[r2SCAN+rVV10] unsaturated Ga bond with As_2O back-bonds near the interface of Al2O3 on cation-terminated In0.5Ga0.5As(001), 0.5 Å into the In0.5Ga0.5As from interface 2, the lower cation-terminated (001) face of In0.5Ga0.5As against Al2O3, total charge 0, reaction: Ga-F + H2O → Ga-OH + HF (remark: one path at one site in one model; an end point may not be fully relaxed; more than one step, with one saddle converged; not checked against measurements): energy of the transition state with respect to a lone neutral passivated site and a free H2O molecule = 0.39 eV